Computed values

Task: estimate the r2SCAN result for the Si_Mo-H_i pair in cubic Mo (Im3̄m) (cell with 108 lattice sites, defect–defect distance 4.75 Å, 1 bridging host atom, H 4-fold coordinated to Mo).
Answer: change in relaxation volume upon pair formation 0.0 Å3, largest displacement among the host lattice atoms 0.13 angstrom, QTAIM atomic charge q(Si) -0.54 e, shortest Si-Mo interatomic distance 2.74 angstrom, displacement of Si from the ideal lattice site 0.00 angstrom and QTAIM atomic charge q(H) -0.53 e